{"formula": "Al₄CoPr", "sg": "Pmma, #51", "xc": "r2SCAN with spin–orbit coupling", "remark": "The undoped crystal's own electrons and holes change the coefficient by 10 μV/K or more up to 10²¹ per cm³ at 300 K, up to 10²¹ at 600 K and up to 10²¹ at 900 K, and the second set's often at heavier doping and lower temperature too. Those values, of which some even have their sign reversed, hang on the overlap, and on giving electrons and holes the same relaxation time. In the DFT code and without spin-orbit coupling, HSE06 gives these bands no gap", "undoped conductivity over relaxation time (a, 300 K) [×10¹⁸ per Ω m s]": 79, "undoped conductivity over relaxation time (a, 600 K) [×10¹⁸ per Ω m s]": 87, "undoped conductivity over relaxation time (a, 900 K) [×10¹⁸ per Ω m s]": 94, "undoped conductivity over relaxation time (b, 300 K) [×10¹⁸ per Ω m s]": 62, "undoped conductivity over relaxation time (b, 600 K) [×10¹⁸ per Ω m s]": 69, "undoped conductivity over relaxation time (b, 900 K) [×10¹⁸ per Ω m s]": 78}
{"formula": "BaAgScSe2S", "sg": "Cmcm", "case": "electrons", "xc": "HSE06 with spin–orbit coupling", "highest power factor over relaxation time (300 K) [×10¹⁰ W/(m K² s)]": 4.2, "highest power factor over relaxation time (600 K) [×10¹⁰ W/(m K² s)]": 13, "highest power factor over relaxation time (900 K) [×10¹⁰ W/(m K² s)]": 24}
{"formula": "AgYSeS", "sg": "P2₁, #4", "xc": "r²SCAN", "remark": "signs depend on the cell's orientation", "piezoelectric strain coefficient (d14) [pC/N]": 8.3, "piezoelectric strain coefficient (d16) [pC/N]": -0.5, "piezoelectric strain coefficient (d21) [pC/N]": -1.2, "piezoelectric strain coefficient (d22) [pC/N]": -1.3, "piezoelectric strain coefficient (d23) [pC/N]": 3.0, "piezoelectric strain coefficient (d25) [pC/N]": -2.3}
{"formula": "AlPrH₆", "sg": "R3̄m, #166", "case": "p-type carriers", "xc": "r2SCAN with spin–orbit coupling", "highest power factor over relaxation time (300 K) [×10¹⁰ W/(m K² s)]": 16, "highest power factor over relaxation time (600 K) [×10¹⁰ W/(m K² s)]": 61, "highest power factor over relaxation time (900 K) [×10¹⁰ W/(m K² s)]": 110}
{"formula": "CoSrP₂O₇", "sg": "P2₁/c, #14", "xc": "r2SCAN+U", "nearest neighbours (P–O) [Å]": 1.51, "nearest neighbours (Co–O) [Å]": 1.99, "nearest neighbours (Sr–O) [Å]": 2.51}
{"formula": "Sr2CaP4", "sg": "Fdd2", "xc": "r2SCAN+rVV10 and r2SCAN", "largest longitudinal e [C/m²]": 0.11, "largest longitudinal d [pC/N]": 1.7, "largest shear d [pC/N]": 4.1, "size of hydrostatic d [pC/N]": 1.1, "largest longitudinal g [mV m/N]": 12.1, "largest thickness coupling k2 [%]": 0.1}
{"formula": "Sn₄SeS₃", "sg": "Pm, #6", "xc": "HSE06 with spin–orbit coupling", "undoped conductivity over relaxation time (600 K) [×10¹⁸ per Ω m s]": 0.00039, "undoped conductivity over relaxation time (900 K) [×10¹⁸ per Ω m s]": 0.016}
{"formula": "FeMg₃Si₂O₈", "sg": "Pmc2₁, #26", "case": "T/K = 600", "xc": "r2SCAN+U", "lattice thermal conductivity within one 100 nm grain (a) [W/(m K)]": 4.0, "lattice thermal conductivity within one 100 nm grain (b) [W/(m K)]": 4.0, "lattice thermal conductivity within one 100 nm grain (c) [W/(m K)]": 2.2}
{"formula": "Sn₂PtFeNb₂", "sg": "I4̄2d, #122", "xc": "r2SCAN with spin–orbit coupling", "remark": "The undoped crystal's own electrons and holes change the coefficient by 10 μV/K or more up to 10¹⁸ per cm³ at 600 K and up to 10¹⁹ at 900 K, and the second set's often at heavier doping and lower temperature too. Those values, of which some even have their sign reversed, hang on the gap, and on giving electrons and holes the same relaxation time. HSE06 gives these bands a gap of 1.08 eV", "undoped conductivity over relaxation time (600 K) [×10¹⁸ per Ω m s]": 0.021, "undoped conductivity over relaxation time (900 K) [×10¹⁸ per Ω m s]": 0.31}
{"formula": "AgBSe2", "sg": "P-1", "case": "at 300 K", "xc": "r2SCAN+rVV10", "frequency below which heat is carried (50%) [cm-1]": 22, "frequency below which heat is carried (90%) [cm-1]": 71}
{"formula": "AlTeO₃F", "sg": "P2₁/c, #14", "xc": "HSE06", "electronic permittivity": 3.42, "refractive index": 1.85, "birefringence": 0.125, "reflectance below the gap": 0.089, "electronic polarisability [Å³ per formula unit]": 7.79}
{"formula": "TaVO5", "sg": "P4/n", "xc": "r²SCAN", "isochoric specific heat at 298 K [J/(g K)]": 0.409}
{"formula": "LaMg3As3", "sg": "P63/mmc", "xc": "HSE06 with spin–orbit coupling", "undoped Seebeck coefficient with scattering by density of states (600 K) [μV/K]": -464, "undoped Seebeck coefficient with scattering by density of states (900 K) [μV/K]": -381}
{"formula": "Ca2YNbO6", "sg": "P21/c", "xc": "r²SCAN", "electronic permittivity": 4.27, "ionic permittivity": 35.0, "refractive index": 2.07, "birefringence": 0.029, "reflectance below the gap": 0.121, "electronic polarisability [Å³ per formula unit]": 16.3}
{"formula": "PbCs₂O₂", "sg": "P1̄, #2", "case": "T/K = 300", "xc": "r2SCAN+rVV10", "frequency below which heat is carried (50%) [cm-1]": 21, "frequency below which heat is carried (90%) [cm-1]": 223}
{"formula": "SrPdPt2O6", "sg": "Cmmm", "xc": "r²SCAN", "formation energy [eV per atom]": -1.2}